Calculations on Al2Ag3LiSr2Se8 (P2) with hybrid DFT (HSE06) yield a calculated energy band gap of 0.0 eV. With DD-RSH-CAM, we obtain for Se substituting for I (1-fold site) in TeI4 (P-1) (1 in 24) a calculated widest DOS gap near the Fermi level EF of 1.060 eV and a largest local magnetic moment (spin contribution) of 0.434 Bohr magnetons. With SCAN+rVV10, we obtain for a neutral nitrogen vacancy (site 8 of 8) in Y3Sc2In3N8 (yttrium scandium indium nitride) (Cm) (32-atom cell, from the pure elements) (remark: doubtful: it includes the strain energy of another functional's geometry) an E_f of 3.0 eV. Calculations on the (10-11) surface of CaSn2Bi2 (R-3m) (11.6 Å film) with DFT (r2SCAN) yield a work function Φ of 4.3 eV. Calculations on MoW3Os2Te8 (molybdenum tungsten osmium telluride) (P1) with PBEsol+U yield an electron effective mass of 0.75 m_e. With DFT (PBEsol), we obtain for the (11-20) surface of LaFeSi2 (lanthanum iron silicide) (R-3m) (3.9 Å film) a total magnetic moment per atom of 0.6 μB per atom. With DFT (PBEsol), we obtain for intermetallic Y3Ru2Au (P4/mmm) a lowest ω_opt(Γ) (< 0 if imaginary) of 58.12 cm^-1. Calculations on intermetallic TiVFeCo (F-43m) with DFT (PBEsol) yield an E_f of -0.3 eV atom⁻¹. Calculations on the Rh2YB2C(100) surface (I4/mmm) (7.5 Å film) with r²SCAN+SOC yield a γ_surf of 2.0 J/m². With LAK, we obtain for Pb substituting for Sb in ZrRhSb (F-43m) (25% Pb) (remark: doubtful) a total magnetic moment per cell of 0.438 Bohr magnetons and a largest local magnetic moment (spin contribution) of 0.087 Bohr magnetons. With DFT (LDA), we obtain for the PbB2Se4(100) surface (I422) (7.4 Å film) a calculated Eg^dir of 1.551 eV. With GAM, we obtain for the Sc2TeSe(11-20) surface (R-3m) (13.8 Å film) a DOS within ~0.2 eV of EF of 0.679 states/eV per atom. With DFT (PBEsol), we obtain for iron-site cobalt (next to 8 Al) in intermetallic Fe4GaAl3 (Pmmm) (1 in 16) a substitution energy of -0.6 eV. With r²SCAN+SOC, we obtain for the (311) surface of Ag3Te (Pm-3m) (7.7 Å film) an E_vac − E_VBM of 5.3 eV. Calculations on the (001) surface of Hf2TiO6 (P42/mnm) (18.7 Å film) with DFT (PBEsol) yield an E_vac − E_VBM of 4.9 eV. Calculations on the AuCsTe2Se(010) surface (C2/c) (13.2 Å film) with hybrid DFT (HSE06) yield a calculated energy band gap of 1.5 eV.